{"compound": "monolayer CdCl2 stacked on monolayer MoxW1−xTe2 (x = 0.5)", "method": "r2SCAN+rVV10 with HSE06 band edges", "remark": "this method failed a lab check: barrier for holes", "hole barrier from the lower sheet into the upper [eV]": 4.03}